Computed values

ordered In0.75Ga0.25Se in P3m1, no. 156, +1.8% shear strain between [1-100] and [0001] | HSE06@PBE | calculated minimum direct band gap 0.948 eV